[r2SCAN+rVV10//rev-vdW-DF2] reaction of adsorbed NH with adsorbed O to form adsorbed OH and adsorbed N on molybdenum (110) (remark: not checked against measurements): ΔE_rxn (species adsorbed separately) = 0.92 eV
[ωB97M-V//r2SCAN+rVV10] hydroxylated m-ZrO2(-111) with 4.5 bridging OH/nm², reaction O-[C4H12NSi]* + Zr(NMe2)4 → O-Zr(NMe2)3* + [C4H12NSi]NMe2* (Zr(NMe2)4 = tetrakis(dimethylamido)zirconium) at a full inhibitor layer of bis(dimethylamino)dimethylsilane (bound by SiMe2(NMe2)2 + H* → SiC4H12N* + C2H7N; 2.3 per nm²), less one molecule per cell,, A = 1.33 nm² per cell (remark: not checked against measurements; an unconfirmed saddle): transition-state energy relative to the separated reactants = 1.70 eV, transition-state energy relative to the adsorbed state = 4.06 eV